Simulation summary

crystal & symmetry & system & theory & remark & result & measured \\
\hline
ZnTa2O6 & P42/mnm & - & PBEsol & - & low-frequency dielectric constant 37.1 & ZnTa2O6 (Pbcn): static permittivity 38 (ceramic, at microwave frequency) \\
NbCrP & P31m & Cl$_\text{P}$ (next to 6 Cr and 3 Nb), 1/9 substitution & HSEsol & - & cell spin magnetic moment 15.66 μ_B; largest atomic spin magnetic moment 2.518 μ_B & - \\
KTaO$_{3}$ & Pm$\bar{3}$m & Li$_\text{Ta}$, 1/8 substitution & PET-OMat-S (machine-learned potential) & - & ΔE$_{sub}$ 11.96 eV & - \\
BaPbCl$_{4}$ & P4/mmm & V$_\text{Cl}^{×}$, 24-atom simulation cell, with respect to the elemental phases & HSE06 & doubtful: it includes the strain energy of another functional's geometry & ΔE$_{f}$ 3.63 eV & - \\
Na$_{3}$Sr$_{3}$AsPSb & P$\bar{6}$ & - & r2SCAN & - & ΔH$_{f}$ -1.02 eV atom⁻¹ & - \\
ThSiSe & I4/mmm & - & HSE06 & doubtful & electronic density of states near the Fermi level (within about 0.4 eV) 0.114 states/eV per atom & - \\
Cs$_{2}$HfCl$_{4}$Br$_{2}$ & C2/m & (100) facet, 12.7 Å thin film & PBEsol & - & valence band maximum below the vacuum level 6.10 eV & - \\
orthorhombic ZnSiN$_{2}$ & Pna2$_{1}$ & Fe$_\text{Si}$, doped with 12.5% iron & HLE16 & - & cell spin magnetic moment 4.001 μ_B; largest atomic spin magnetic moment 3.455 μ_B & - \\
SnGeO$_{4}$ & Pmmm & Bi$_\text{Ge}$ (site 1 of 2), 1/8 substitution & HSE06 & - & calculated maximum bandgap in the neighbourhood of the Fermi energy 1.626 eV; calculated E$_{gap}$ (HOMO-LUMO) 0.000 eV & - \\
CsGaBiH & P3m1 & (11$\bar{2}$0) facet, 11.3 Å thin film & AM05 & - & valence band maximum below the vacuum level 3.31 eV & - \\
MgTi$_{2}$CrIr$_{2}$Al$_{2}$ & P$\bar{4}$m2 & Au$_\text{Ir}$ (14-fold site), 1/8 substitution & PBEsol & - & lattice constant a 4.305 Å; c 6.213 Å; average distance from the impurity site to the 14 nearest atoms 2.907 Å; relative change in mean atomic volume 1.029 % & - \\
TiNb2Ge6 & C222 & - & HSE06 & - & bulk modulus K 154 GPa & - \\
V$_{4}$Fe$_{5}$Al & P4/mmm & (110) facet, 6.0 Å thin film & r2SCAN+rVV10 & doubtful & net magnetic moment μ 0.35 μB/atom & - \\
SrAuAs & I4$_{1}$md & - & PBEsol & - & V/N 24.4 A^3/atom & - \\
Fe$_{5}$B$_{2}$Si & I4/mcm & Al$_\text{B}$, 1/8 substitution & PBEsol+DMFT & - & largest screened d-shell local moment in the paramagnetic phase 1.254 μ_B; maximum equal-time d-shell moment 2.075 μ_B & - \\
CsPdC2N2Br & I4/mmm & - & PBEsol+DMFT & - & largest screened d-shell local moment in the paramagnetic phase 0.000 μ_B; maximum equal-time d-shell moment 0.862 μ_B & - \\